Crystal & Symmetry & Theory & Result \\
\hline
MoCu$_{3}$Cl$_{6}$ & R$\bar{3}$, rhombohedral & r²SCAN+rVV10 & largest local moment 1.88 μ_B; saturation magnetic polarisation J$_{s}$ 0.00 T; energetic preference for ferromagnetism over the lowest-lying alternative ordering -261 meV per magnetic atom \\
ThBaS$_{6}$ & Pm$\bar{3}$, cubic & HSE06 hybrid DFT & calculated min. direct gap 1.85 eV; density 5.27 g/cc \\